DFT results

At the r²SCAN level, CoIrSi4 (P4/mmm, No. 123) shows a formation energy of -0.47 eV/atom. According to r²SCAN, Ag2HgSiSeTe3 (Cm, No. 8) has a formation energy of -0.18 eV/atom.